DFT results

a regular Ge-Ge bond with added N near the interface of GeO2 on Ge(001), 1.1 Å into the Ge from interface 1 by DFT-HSE06 (remark: one site in one model; the defect moves or rebonds away from this site; includes a wider rearrangement of the stack; not checked against measurements) → passivation energy relative to N2 molecules (negative if exothermic) with the Fermi level at Ge midgap 1.48 eV, ΔE_rxn for passivation (NH3 in, 3/2 H2 out, EF at Ge midgap, neg. = exothermic) 2.59 eV